* MgTiN₂ in No. 166: the RPA on formation and cohesion (on r²SCAN's orbitals) cohesive energy E_coh from ACFDT-RPA 5.32 eV atom⁻¹
* CuFeO₃ in No. 148: r²SCAN+U maximum magnetic moment on an individual atom 3.82 Bohr magnetons, μ_0M_s 0.72 T, energy by which FM order is favored over the best competing order -255 meV per magnetic atom